When Hf₂PtS₂Se₄ [Cm, #8] (uniaxial strain ε = -1% along [001]) is calculated with GW (G0W0@PBEsol), the computed E_gap is 1.45 eV.
When ordered CdSn₀.₅Ge₀.₅P₁.₅As₀.₅ [Pm, #6] is calculated with OFR2 (remark: doubtful: it includes the strain energy of another functional's geometry), the formation enthalpy is -0.05 eV/atom.
We ran HSE06 on Ba₃ZnO₄ [R3̄c, #167] and found that its formation enthalpy is -2.36 eV/atom.
When L12 CrPt3 [Pm-3m] (+3% biaxial strain in the (110) plane, other dimensions held) is calculated with BEEF-vdW, the electronic density of states near the Fermi level (within about 0.2 eV) is 1.337 states/eV per atom, the mean Fermi speed is 2.993 10⁵ m/s, the spin polarization near E_F is 54.33 % and the maximum local spin moment is 2.909 Bohr magnetons. Experiment gives unstrained CrPt3 (Pm-3m) an ordered moment of 2.22 μB (for Cr, 300 K, ordered alloy).